Computed values

WMo2Ge6 in Fmmm, (010) surface, 8.2 Å film by DFT (PBEsol) => density of states within about 0.2 eV of the Fermi energy 0.708 states/eV per atom
V3Co7 in C2/m by HSE06 hybrid DFT => density of states within about 0.2 eV of the Fermi energy 0.339 states/eV per atom
Au₂In, (101) surface slab, about 9 Å thick by optB88-vdW (remark: doubtful) => density of states within about 0.2 eV of the Fermi energy 0.374 states/eV per atom
Ir₅Pt in P4/mmm by DFT (PBEsol) => density of states within about 0.2 eV of the Fermi energy 1.002 states/eV per atom
Ta₂Ge in Pnma, (1 0 0) surface plane, 6.8 Å film by HSE06 hybrid DFT => density of states within about 0.2 eV of the Fermi energy 0.465 states/eV per atom
GdLa₂O₃ in P-3m1 by DFT (PBEsol) => density of states within about 0.2 eV of the Fermi energy 0.499 states/eV per atom, spin polarization near EF -23.23 %, Voigt–Reuss–Hill shear modulus 77.25 GPa, VRH Young's modulus 196.2 GPa, c11 239.7 GPa, c12 76.90 GPa
CeCuOTe in P4/nmm, (1 0 0) surface plane, 8.1 Å film by DFT-LDA => density of states within about 0.2 eV of the Fermi energy 2.161 states/eV per atom, spin polarization near EF 90.65 %, maximum local spin moment 0.890 μB
Sc₅PtNi₄ in P4/mmm by DFT (PBEsol) => density of states within about 0.2 eV of the Fermi energy 0.706 states/eV per atom
ordered ScTe₀.₅Se₀.₅ in P-6m2, (11-20) surface plane, 9.7 Å film by DFT (PBEsol) => density of states within about 0.2 eV of the Fermi energy 0.816 states/eV per atom
Mg4PdZn2 in R-3m, (0001) surface, 7.2 Å film by DFT (PBEsol) (remark: doubtful) => density of states within about 0.2 eV of the Fermi energy 0.373 states/eV per atom
Sc₃CuAl₂, (101) surface slab, about 12 Å thick ({310} on the underlying cubic axes) by r2SCAN meta-GGA => density of states within about 0.2 eV of the Fermi energy 0.585 states/eV per atom
Cr₈N in P4₂/mnm, (1 0 0) surface plane, 16.5 Å film by DFT (PBEsol) => density of states within about 0.2 eV of the Fermi energy 0.983 states/eV per atom
LaCuCoP₂ in I-4m2, (1 0 0) surface plane, 7.9 Å film by rMS-RPBEl => density of states within about 0.2 eV of the Fermi energy 0.607 states/eV per atom
ScZnIn in P-62m, (10-10) surface plane, 19.7 Å film by r2SCAN meta-GGA => density of states within about 0.2 eV of the Fermi energy 0.676 states/eV per atom
CoNiCu2 in R-3m by HSE06 hybrid DFT (remark: doubtful: the cells may be in different spin or electronic states, so their differences needn't come from the stated change) => density of states within about 0.2 eV of the Fermi energy 0.209 states/eV per atom, spin polarization near EF -2.78 %, maximum local spin moment 2.077 μB
LaScPd₂Ga₂, (10-10) surface slab, about 12 Å thick, with Al for the outermost Ga by HSE06 hybrid DFT => density of states within about 0.2 eV of the Fermi energy 0.512 states/eV per atom
ZrV2Ga4 in I4/mmm, (101) surface, 8.0 Å film by r2SCAN+D3(BJ)-ATM => density of states within about 0.2 eV of the Fermi energy 0.739 states/eV per atom
MnAu₄Ag in P4/mmm by vdW-DF-C09 (remark: not the ground state) => density of states within about 0.2 eV of the Fermi energy 0.380 states/eV per atom, spin polarization near EF -23.31 %, maximum local spin moment 4.012 μB
AgCu₄ in C2/m by MS1 => density of states within about 0.2 eV of the Fermi energy 0.293 states/eV per atom
ScHfP₂ in I4₁/amd by DFT (PBEsol) => density of states within about 0.2 eV of the Fermi energy 0.328 states/eV per atom, Voigt–Reuss–Hill shear modulus 81.02 GPa, VRH Young's modulus 201.2 GPa, c11 321.4 GPa, c12 35.60 GPa, c13 36.28 GPa
Sr2Pd2Ag in P4/mbm, (100) surface, 18.5 Å film by TM => density of states within about 0.2 eV of the Fermi energy 0.460 states/eV per atom
Pt₂AgCu₄ in R3m, (11-20) surface plane, 6.7 Å film by r2SCAN meta-GGA => density of states within about 0.2 eV of the Fermi energy 0.479 states/eV per atom
LaPt₂ZnSi in P4/nmm, (1 0 0) surface plane, 4.2 Å film by r2SCAN meta-GGA => density of states within about 0.2 eV of the Fermi energy 0.528 states/eV per atom
TaPt₂ in Pnma, (0 0 1) surface plane, 17.0 Å film by r2SCAN meta-GGA => density of states within about 0.2 eV of the Fermi energy 0.480 states/eV per atom